NbPd6Au2 (Immm) by PBEsol => mean atomic volume 15 A^3/atom
ordered YCu$_{2}$Al$_{0.5}$Ga$_{1.5}$ (Amm2) by PBEsol => mean atomic volume 17 A^3/atom
intermetallic TaV$_{4}$Ga$_{3}$ (Immm) by r²SCAN => mean atomic volume 14 A^3/atom
Cu2Sn2AsP2Sb (C2) by r²SCAN => mean atomic volume 24 A^3/atom